formula	symmetry	method	E<sub>mix</sub> (ref. BaS and SrS, both P63/mmc) [meV/atom]
orthorhombic barium strontium sulfide Ba<sub>3</sub>Sr<sub>5</sub>S<sub>8</sub>	Amm2	DFT-PBEsol	19.62